Simulation summary

The reaction O-H* + Co(iPr-amd)2 → O-Co(iPr-amd)* + HiPr-amd (Co(iPr-amd)2 = bis(N,N'-diisopropylacetamidinato)cobalt) at a full inhibitor layer of (dimethylamino)trimethylsilane (bound by SiMe3(NMe2) + H* → SiC3H9* + C2H7N; 2.8 per nm²), less one molecule per cell, on a-SiO₂ (4.1 OH/nm²) (A = 1.45 nm² per cell) was studied in r²SCAN+rVV10 (remark: one patch of a glass that a learned potential made; the slab has a lower form), where its Bader net atomic charge of the reacting O at the saddle point equals -1.53 e, its Bader net atomic charge of the reacting H at the saddle point equals 0.56 e, its Bader net atomic charge of the reacting Co at the saddle point equals 1.22 e and its Bader net atomic charge of the reacting N at the saddle point equals -1.27 e. Within r²SCAN+rVV10, the reaction O-[C8H11O2Si]* + HfCp(NMe2)3 → O-Hf(C5H5)(NMe2)2* + [C8H11O2Si]NMe2* (HfCp(NMe2)3 = (cyclopentadienyl)tris(dimethylamido)hafnium) at a full inhibitor layer of trimethoxy(phenyl)silane (bound by SiPh(OMe)3 + H* → SiC8H11O2* + CH4O; 2.5 per nm²), less one molecule per cell, on a-HfO₂ (6.7 OH/nm²) (A = 1.19 nm² per cell) (remark: an unconfirmed saddle; one patch of a glass that a learned potential made; other bonds change too; the reference layer relaxed to a lower form) is found to have a Bader net atomic charge of the reacting O at the saddle point of -1.33 e, a Bader net atomic charge of the reacting Si at the saddle point of 3.15 e, a Bader net atomic charge of the reacting Hf at the saddle point of 2.44 e and a Bader net atomic charge of the reacting N at the saddle point of -1.46 e.